compound & symmetry & system & method & remark & result \\
\hline
CoNiCuSn & Amm2 & superlattice with a 1 + 1 repeat & vdW-DF-cx & - & D(E) averaged from about 0.4 eV below to about 0.4 eV above E_F 0.926 states/eV per atom; largest single-site spin moment (m_max) 0.009 μ_B \\
TiGaRuIr & R-3m & superlattice with a 4 + 4 repeat & r2SCAN meta-GGA & - & density 12.09 g/cm³; average nearest-neighbour interatomic distance 2.587 angstrom; cell length a 4.308 angstrom; c lattice constant 42.15 angstrom; mean Ga–neighbor distance (8 nearest neighbors) 2.635 angstrom; mean Ti–neighbor distance (8 nearest neighbors) 2.639 angstrom \\
ordered LaCN₂Br₀.₅Cl₀.₅ & P-1 & superlattice with a 2 + 2 repeat & r2SCAN meta-GGA & - & average volume per atom 16.5 Å³/atom \\
RuPtCuAl₃ & Cmmm & superlattice with a 1 + 1 repeat & r2SCAN meta-GGA & - & D(E) averaged from about 0.4 eV below to about 0.4 eV above E_F 0.348 states/eV per atom \\
ZnSnO₃ (zinc metastannate) & - & freestanding sheet, bilayer, parallel stacking, O above subsurface O & r2SCAN+rVV10 & doubtful & work function φ 5.53 eV \\
cubic perovskite potassium niobate & - & - & DD-r2SCANH & - & computed VBM–CBM gap 3.12 eV \\
InGaBiAs & P-4m2 & superlattice with a 2 + 2 repeat & r2SCAN meta-GGA & - & average volume per atom 30.1 Å³/atom \\
In4SeS & R3m & 1 + 1 superlattice & BEEF-vdW & - & D(E) averaged from about 0.4 eV below to about 0.4 eV above E_F 0.323 states/eV per atom \\